{"formula": "bare (100)-oriented germanium surface with asymmetric dimers in a primitive (2×2) pattern", "case": "surface Ge atom (bonded to 3 Ge, and to N of the adsorbate; 0.7 Å below the adsorbate-free surface's top heavy atom) beside intact adsorbed N2H4, areal coverage of 0.78 per square nanometer", "xc": "HSE06 ΔSCF on r²SCAN+rVV10 geometries", "remark": "a 3p hole stands in for the 3d one", "EB(Ge 3d5/2) (adsorbate-free surface E_vac = 0, calibrated to one experimental line) [eV]": 34.23, "Ge 3d5/2 BE shift from the substrate signal [eV]": 0.41}